PBEsol (partly with r2SCAN force constants) + T-matrix gives a Na-for-C substitution in 4H-silicon carbide in P6_3mc (4H structure, Na relaxed to an interstitial-like position next to the vacant hexagonal carbon site, defect charge +3) (remark: not checked against measurements; the defect's scattering is probably a little low; a charged defect's resonance can depend on the cell's size; from a small supercell, whose images affect the defect strongly; rough, as a distortion around the defect is nearly unstable) a f_res,min from the phonon scattering phase shifts, sharp or broad resonance of 3.0 THz.
HSE06 (partly with r2SCAN force constants) + T-matrix predicts that Mg in an interstitial position in cubic diamond (carbon) (in the q = -2 charge state) (remark: not checked against measurements; from a small supercell, whose images affect the defect strongly) has a f_res,min from the phonon scattering phase shifts, sharp or broad resonance of 8.1 THz.